Calculated properties

| Compound | Symmetry | Theory | Result |
|---|---|---|---|
| monoclinic C4H4O4 | P21/c | r2SCAN+rVV10 | ΔE(VB1–VB2) 0.00 eV |
| ZrV(PO4)2 | C2/m | r2SCAN+U | bulk-to-shear modulus ratio 1.58; vl 6.69 km/s; shear-wave speed cs 3.92 km/s; mean sound velocity vm 4.34 km/s; θD 566 K; amorphous limit of the lattice thermal conductivity 1.5 W/(m·K) |
| tetragonal K2TlZn2F7 | I4/mmm | HSE06 | calculated energy gap 5.52 eV |
| monoclinic Er2CuB4O10 | P21/c | r2SCAN | μ_net without 4f moments 1 μB per formula unit; magnetic polarization J with 4f moments omitted 0.077 T |
| orthorhombic Fe5Zn3 | Cmmm | r2SCAN | volume-specific absorption cross-section σ_abs/V of a small sphere in H₂O (400–700 nm) 19 μm²/μm³; volume-specific absorption cross-section σ_abs/V of a small sphere in H₂O (700–1350 nm) 4.7 μm²/μm³ |
| tetragonal Sr2ScRh4Sn3 | P-4m2 | r2SCAN | Bader partial charge averaged over Sr sites 1.39 e; Bader partial charge averaged over Sc sites 1.49 e; Bader partial charge averaged over Rh sites -1.12 e; Bader partial charge averaged over Sn sites 0.06 e |
| monoclinic KTlIn2Br4 | P2/m | r2SCAN+rVV10 | E above hull 50 meV per atom; atomization energy per atom 2.87 eV per atom; mass density 4.64 g/cc; energy of formation including the spin-orbit interaction -1.028 eV per atom |
| γ-LiBO2 | - | r2SCAN | mean Bader atomic volume of lithium 2.8 Å3; mean Bader atomic volume of boron 1.2 Å3; mean Bader atomic volume of oxygen 12.2 Å3 |
| monoclinic Y5ScAs6 | C2/m | r2SCAN | electric field gradient (EFG) Vzz at scandium nuclei -0.01 ×10²¹ V/m² |
| Cu2InAlSe4 | I-4 | r2SCAN | copper 3d occupation number per atom 9.8; Cu 3d-band center vs. VBM (occupied states) -1.61 eV; indium 5s occupation number per atom 1.0; In 5s-band center vs. VBM (occupied states) -6.62 eV; indium 5p occupation number per atom 1.5; aluminum 3p occupation number per atom 1.6 |
| Ba2RhAg | R3m | r2SCAN+rVV10 | reflectance at 450 nm 49 %; reflectance at 550 nm 45 %; reflectance at 633 nm 42 %; reflectance at 650 nm 41 % |
| monoclinic Rb3ThF7 | Cm | r2SCAN + SOC | r2SCAN band gap with spin-orbit coupling 6.51 eV |
| NaPaBr6 | C2/m | r2SCAN | r2SCAN gap without SOC 2.25 eV |
| orthorhombic K2UCl5 | Pnma | r2SCAN+U | mass density 3.62 g/cc |
| monoclinic C14H14CoN8O2 | P21/c | r2SCAN+rVV10 | E above hull 288 meV per atom; atomization energy per atom 4.89 eV per atom; mass density 1.72 g/cc |
| monoclinic Ca8CuSn2 | C2/m | r2SCAN | Im ε_inter at ħω = 3 eV 8.0; Im ε_inter at ħω = 5 eV 4.2 |